formula & space group & case & method & remark & result \\
\hline
ordered Ga0.5Al1.5O3 & R-3, No. 148 & Cl-on-O substitution, Wyckoff position 18f (0.0, 0.31, 0.13) & r²SCAN with HSE06 band edges & - & zero-phonon line (ZPL) for hole capture at q = 0 5.84 eV; relaxation energy for hole capture in charge state 0 1.80 eV; avg. phonon energy (h⁺ capture at q = 0) 70 meV; lower limit on the Huang–Rhys factor for hole capture by a center of charge 0 25.9; classical barrier for nonradiative hole capture in charge state 0 2.26 eV; photoluminescence peak energy for radiative recombination of a valence-band hole with the defect in charge state 0 4.04 eV \\
Sr6ZrO8 & Fm-3m, No. 225 & O interstitial & r²SCAN with HSE06 band edges & - & zero-phonon line (ZPL) for hole capture at q = -1 2.96 eV; relaxation energy for hole capture in charge state -1 2.51 eV \\
anorthite (CaAl2Si2O8) & P-1 & B on Si's site, site 2i at 0.4 0.76 0.45 & r²SCAN with HSE06 band edges & further charges may be stable & zero-phonon energy for electron capture at a centre of charge 0 4.61 eV; relaxation energy for electron capture in charge state 0 1.64 eV; average phonon energy for electron capture in charge state 0 91 meV; lower-bound Huang-Rhys factor for capture of an electron by the defect with charge 0 18.1; classical nonradiative multiphonon (NMP) barrier for electron capture in charge state 0 1.34 eV; luminescence peak if a centre of charge 0 captures an electron radiatively 2.97 eV \\
CaBi6V4O20 & P-1, No. 2 & interstitial H atom & r²SCAN with HSE06 band edges & - & zero-phonon line (ZPL) for hole capture at q = 0 2.90 eV; relaxation energy for hole capture in charge state 0 1.08 eV; avg. phonon energy (h⁺ capture at q = 0) 73 meV; classical barrier for nonradiative hole capture in charge state 0 0.76 eV; photoluminescence peak energy for radiative recombination of a valence-band hole with the defect in charge state 0 1.82 eV; FWHM at 300 K of the luminescence from hole capture by a centre of charge 0 0.70 eV \\
Sr6ScAl(BO3)6 & R-3, No. 148 & Be-on-B substitution & r²SCAN with HSE06 band edges & - & zero-phonon energy for electron capture at a centre of charge 0 5.54 eV; relaxation energy for electron capture in charge state 0 1.02 eV; average phonon energy for electron capture in charge state 0 67 meV; lower-bound Huang-Rhys factor for capture of an electron by the defect with charge 0 15.2; classical nonradiative multiphonon (NMP) barrier for electron capture in charge state 0 5.02 eV; luminescence peak if a centre of charge 0 captures an electron radiatively 4.52 eV \\
sphalerite ZnSe & - & Cu-on-Zn substitution & r²SCAN with HSE06 band edges & further charges may be stable & zero-phonon energy for electron capture at a centre of charge 0 1.29 eV; relaxation energy for electron capture in charge state 0 0.22 eV; average phonon energy for electron capture in charge state 0 21 meV; lower-bound Huang-Rhys factor for capture of an electron by the defect with charge 0 10.1; classical nonradiative multiphonon (NMP) barrier for electron capture in charge state 0 1.34 eV; luminescence peak if a centre of charge 0 captures an electron radiatively 1.08 eV \\
Zn3TeS2 & Cc & Te on Zn's site, site 4a at 0.04 0.4 0.03 & r²SCAN with HSE06 band edges & - & zero-phonon energy for electron capture at a centre of charge +1 1.53 eV; relaxation energy for electron capture in charge state +1 0.51 eV; average phonon energy for electron capture in charge state +1 18 meV; classical nonradiative multiphonon (NMP) barrier for electron capture in charge state +1 0.50 eV; luminescence peak if a centre of charge +1 captures an electron radiatively 1.02 eV; 300 K emission peak width (FWHM) for capture of a CBM electron by the +1 charge state 0.39 eV \\
La2ZnPtO6 & P2_1/c, No. 14 & O vacancy, 4e site (0.35, 0.21, 0.05) & r²SCAN with HSE06 band edges & further charges may be stable & zero-phonon energy for electron capture at a centre of charge +1 2.22 eV; relaxation energy for electron capture in charge state +1 0.77 eV; average phonon energy for electron capture in charge state +1 41 meV; lower-bound Huang-Rhys factor for capture of an electron by the defect with charge +1 19.0; classical nonradiative multiphonon (NMP) barrier for electron capture in charge state +1 0.68 eV; luminescence peak if a centre of charge +1 captures an electron radiatively 1.45 eV \\